Calculated properties

[r²SCAN] YIr₂Si in I4₁/amd, #141: DOS at EF with SOC = 0.37 per eV per atom, cohesive energy Ec including the spin-orbit interaction = 6.47 eV/atom
[r²SCAN] TiTaNb2C4 in P2/m: DOS at EF with SOC = 0.34 per eV per atom, cohesive energy Ec including the spin-orbit interaction = 7.68 eV/atom
[r²SCAN+rVV10] TlGaSnSe₃ in Cmcm, #63: DOS at EF with SOC = 0.009 per eV per atom
[r²SCAN] TiMoSn₄ in I4/mcm, #140: DOS at EF with SOC = 0.33 per eV per atom
[r²SCAN] HfZr₂IrAu₂In₃ in Amm2, #38: DOS at EF with SOC = 0.47 per eV per atom
[r²SCAN] Rh2AuBe3 in P4/mmm: DOS at EF with SOC = 0.19 per eV per atom
[r²SCAN] LaRh₄Ir₂ in I4/mmm, #139: DOS at EF with SOC = 1.26 per eV per atom, cohesive energy Ec including the spin-orbit interaction = 5.67 eV/atom
[r²SCAN+rVV10] LiBiSn₂Se₄ in P2/m, #10: DOS at EF with SOC = 0.05 per eV per atom
[r²SCAN] Hf₄Ni₂SbAs in Pm, #6: DOS at EF with SOC = 0.65 per eV per atom
[r²SCAN] CaYAuSn in F4̄3m, #216: DOS at EF with SOC = 0.30 per eV per atom
[r²SCAN] CoIr₃ in Pm3̄m, #221: DOS at EF with SOC = 0.93 per eV per atom, cohesive energy Ec including the spin-orbit interaction = 5.92 eV/atom
[r²SCAN] NpCo₂B₆ in Immm, #71: DOS at EF with SOC = 0.24 per eV per atom
[r²SCAN] SrRh₅Sb₃ in Cmcm, #63: DOS at EF with SOC = 0.48 per eV per atom
[r²SCAN] HfTa₂Ga₄ in I4/mmm, #139: DOS at EF with SOC = 0.20 per eV per atom
[r²SCAN] HfPt₈ in I4/mmm, #139: DOS at EF with SOC = 0.89 per eV per atom, cohesive energy Ec including the spin-orbit interaction = 5.79 eV/atom
[r²SCAN] Fe3IrPd12 in P4/mmm: DOS at EF with SOC = 0.71 per eV per atom
[r²SCAN] VW₇ in P4/mmm, #123: DOS at EF with SOC = 0.34 per eV per atom, cohesive energy Ec including the spin-orbit interaction = 7.28 eV/atom
[r²SCAN] TaNi₅Pt₆ in Cmmm, #65: DOS at EF with SOC = 0.82 per eV per atom, cohesive energy Ec including the spin-orbit interaction = 5.42 eV/atom
[r²SCAN] SrAu₅Ge₂ in Immm, #71: DOS at EF with SOC = 0.29 per eV per atom
[r²SCAN] Pd6AuAl in P4/mmm: DOS at EF with SOC = 0.86 per eV per atom
[r²SCAN] Zr₂PdAu₃ in P4mm, #99: DOS at EF with SOC = 0.32 per eV per atom
[r²SCAN+rVV10] Y4BiPSe2 in P2/m: DOS at EF with SOC = 0.39 per eV per atom
[r²SCAN] SmOs₄B₄ in P4₂/n, #86: DOS at EF with SOC = 0.68 per eV per atom
[r²SCAN] CeRu4Sn6 in I-42m: DOS at EF with SOC = 0.44 per eV per atom